{"formula": "CrTa₃Se₆", "sg": "#182", "xc": "DFT (r2SCAN)", "Cr 3d projected DOS at the Fermi level (states/eV per Cr atom)": 0.83, "Ta 5d projected DOS at the Fermi level (states/eV per Ta atom)": 0.43, "Se 4p projected DOS at the Fermi level (states/eV per Se atom)": 0.094}
{"formula": "Y₂Nb₂Ge₂C", "sg": "#139", "xc": "DFT (r2SCAN)", "Y 4d projected DOS at the Fermi level (states/eV per Y atom)": 0.78, "Nb 4d projected DOS at the Fermi level (states/eV per Nb atom)": 0.73, "Ge 4s projected DOS at the Fermi level (states/eV per Ge atom)": 0.010, "Ge 4p projected DOS at the Fermi level (states/eV per Ge atom)": 0.14, "C 2p projected DOS at the Fermi level (states/eV per C atom)": 0.15}